Simulation summary

Mg6GdSr5O11N (space group P-1, no. 2) by r2SCAN => formation enthalpy -2.75 eV/atom
Ta2Rb3As4O12I (space group R-3, no. 148) by r2SCAN => formation enthalpy -2.01 eV/atom